Computed values

When Be3HgSe4 [P-43m] is calculated with hybrid DFT (HSE06), the B0 is 72 GPa. We ran rVV10 on triclinic C14H16Cu2N8S4 [P-1, triclinic] (under 0.5 GPa pressure) (remark: without LO-TO splitting) and found that its ω_max(Γ) is 3471 1/cm. We ran HSE12s on TaPd6Sb [P4/mmm] and found that its theoretical electronic band gap is 0.0 eV. We ran DFT-PBEsol on trigonal Ga2Al4N3P3 [P3m1, trigonal] (remark: without LO-TO splitting) and found that its ω_max(Γ) is 735 1/cm. We ran r2SCAN+rVV10 on monoclinic Pb2H7NS [Cc, monoclinic] and found that its conduction-band effective mass is 0.35 m_e. We ran r2SCAN-L on tetragonal Sc5Ag4Sn [P4/mmm, tetragonal] and found that its theoretical electronic band gap is 0.0 eV. When tetragonal Pd6Si [P4/mmm, tetragonal] (under 2 GPa pressure) is calculated with DFT (LDA), the DOS within ~0.2 eV of EF is 0.590 states/eV per atom. When hexagonal Xe [P6_3/mmc, hexagonal] (under 3 GPa pressure) is calculated with HSE06+D3, the relative volume change is -37.13 %. When LaAsO4 [I41/amd] (-2% biaxial strain in the (001) plane) is calculated with DFT (r2SCAN), the average volume per atom is 15 Å^3/atom. When trigonal WPt4SSe9 [P3m1, trigonal] is calculated with r2SCAN+rVV10, the DOS within ~0.4 eV of EF is 0.209 states/eV per atom. We ran DFT (LDA) on alpha-O (under 4.5 GPa pressure) and found that its theoretical electronic band gap is 0.5 eV. When Tl2FeSe2 [Ibam] is calculated with DFT (LDA) (remark: not the ground state), the net spin moment is 0.7 μB/atom. We ran DFT (LDA) on KAg2AuS2 [C2/c] (remark: doubtful: it includes the strain energy of another functional's geometry) and found that its heat of formation is -0.4 eV/atom. When cubic Cs2InBiBr6 [Fm-3m, cubic] (under biaxial strain of +1% in the (001) plane) is calculated with B3LYP, the theoretical electronic band gap is 1.9 eV. When tetragonal Sr2FeO3Cl [P4/nmm, tetragonal] is calculated with r2SCAN+D3(BJ), the heat of formation is -2.7 eV/atom. When ZnPo [F-43m] is calculated with B3LYP, the theoretical direct band gap is 0.506 eV. When orthorhombic BiInO3 [Pcca, orthorhombic] is calculated with SevenNet-l3i5 (machine-learned potential), the heat of formation is -1.4 eV/atom. When CrNi6Sn [P4/mmm] is calculated with PBEsol+SOC, the DOS within ~0.2 eV of EF is 0.935 states/eV per atom, the maximum spin magnetic moment on a single atom is 1.700 Bohr magnetons and the max. abs. orbital moment on a single atom is 0.012 Bohr magnetons. When tetragonal Fe2PdAlC [P4/mmm, tetragonal] is calculated with DFT (LDA) (remark: doubtful), the Voigt–Reuss–Hill shear modulus is 77.58 GPa, the polycrystalline Young's modulus (Hill) is 208.6 GPa, the C11 is 450.2 GPa, the C12 is 188.0 GPa, the C13 is 103.5 GPa and the C33 is 351.6 GPa. We ran rev-vdW-DF2 on trigonal TeAsI [P3m1, trigonal] and found that its theoretical direct band gap is 1.071 eV. We ran DFT-PBEsol on trigonal IrNi3Ru6Al2 [P3m1, trigonal] and found that its average volume per atom is 13 Å^3/atom. When rhombohedral Al3S2 [R-3m, rhombohedral] is calculated with BEEF-vdW (remark: without LO-TO splitting), the ω_max(Γ) is 338 1/cm. When cubic LiNbRhGa [F-43m, cubic] is calculated with hybrid DFT (HSE06), the average volume per atom is 14 Å^3/atom. We ran DFT-PBEsol on CsY5S8 [C2/m] and found that its average volume per atom is 26 Å^3/atom. When rhombohedral Pt2Cu2Mn [R-3m, rhombohedral] is calculated with r2SCAN+rVV10 (remark: not the ground state), the average volume per atom is 14 Å^3/atom. We ran PET-OMat-S (machine-learned potential) on rhombohedral BeZn6Se7 [R3m, rhombohedral] (remark: without LO-TO splitting) and found that its ω_max(Γ) is 512 1/cm. When tetragonal Fe5Pt4Ni [P4/mmm, tetragonal] (-0.75% uniaxial strain parallel to [001]) is calculated with DFT-PBEsol (remark: doubtful), the strain energy Es is 0.530 meV atom⁻¹. When monoclinic RbKS5 [Cm, monoclinic] is calculated with hybrid DFT (HSE06) (remark: doubtful: it includes the strain energy of another functional's geometry), the heat of formation is -0.6 eV/atom. We ran TASK on tetragonal Ca2TiO4 [I4/mmm, tetragonal] and found that its theoretical electronic band gap is 2.8 eV. When orthorhombic Ca3ScNSb2 [Immm, orthorhombic] (-0.5% uniaxial strain parallel to [010]) is calculated with DFT (r2SCAN), the strain energy Es is 0.271 meV atom⁻¹ and the uniaxial stress (tension positive) is -0.654 GPa. When trigonal BiFe2F9 [P321, trigonal] is calculated with optB88-vdW (remark: not the ground state; doubtful: it includes the strain energy of another functional's geometry), the heat of formation is -2.5 eV/atom. We ran rVV10 on cubic Ne [Fm-3m, cubic] (remark: doubtful: two programs disagree under rVV10) and found that its direction-averaged hole mass mh (harmonic mean) is 5.577 m_e.